DFT results

CaNi4In2Sn (R-3m) by PET-OMat-S (machine-learned potential) => V/N 17.6 Å^3/atom
C10H8Br2Cl2N2Pd (P-1), at 2 GPa by PET-MAD-S 1.6+D3(BJ) (machine-learned potential) => lowest zone-centre optic mode frequency (negative when imaginary) 44.26 cm⁻¹
Ti2ReIr2CoAl2 (P-4m2) by PBEsol+SOC => N(E) within ~0.2 eV of EF 0.314 states/eV per atom, maximum local spin moment 0.183 μ_B, maximum on-site orbital magnetic moment (absolute value) 0.004 μ_B
AgMn2GaTe4 (I-42m) by MACE-MPA-0 (machine-learned potential) (remark: not the ground state) => arithmetic mean of the Voigt and Reuss shear moduli 12.96 GPa, Young's modulus (Voigt–Reuss–Hill average) 34.95 GPa, c11 48.93 GPa, c12 33.19 GPa, c13 33.33 GPa, c33 48.26 GPa